Calculated properties

Task: estimate the r2SCAN meta-GGA result for Cr5B3 (space group I4/mcm, no. 140).
Answer: mean linear expansion coefficient α at 1000 K 8.1 ×10⁻⁶ K⁻¹ and mean linear expansion coefficient α at 1300 K 8.3 ×10⁻⁶ K⁻¹

Q: What does r2SCAN+U give for Y2CoMnO6 (space group P2_1/c, no. 14)?
A: The mean linear expansion coefficient α at 100 K is 3.1 ×10⁻⁶ K⁻¹, the mean linear expansion coefficient α at 200 K is 6.3 ×10⁻⁶ K⁻¹, the mean linear expansion coefficient α at 300 K is 8.0 ×10⁻⁶ K⁻¹, the mean linear expansion coefficient α at 400 K is 8.8 ×10⁻⁶ K⁻¹, the mean linear expansion coefficient α at 500 K is 9.2 ×10⁻⁶ K⁻¹ and the mean linear expansion coefficient α at 700 K is 9.6 ×10⁻⁶ K⁻¹.

Task: estimate the r2SCAN meta-GGA result for Mo3B2 (space group P4/mbm, no. 127).
Answer: mean linear expansion coefficient α at 1000 K 7.5 ×10⁻⁶ K⁻¹ and mean linear expansion coefficient α at 1300 K 7.6 ×10⁻⁶ K⁻¹

Q: What does r2SCAN meta-GGA give for cubic Hf3N4?
A: The mean linear expansion coefficient α at 1000 K is 11.5 ×10⁻⁶ K⁻¹ and the mean linear expansion coefficient α at 1300 K is 11.6 ×10⁻⁶ K⁻¹.